First-principles data

Within r2SCAN meta-GGA, a dilute Ti solute in hcp Hf [P63/mmc] is found to have a Hf-site substitutional solution enthalpy of Ti of 0.17 eV, a solution energy of Ti on the Hf site at saturation of 0.19 eV and a change in supercell volume on replacing one hafnium atom with titanium of -4.8 Å³.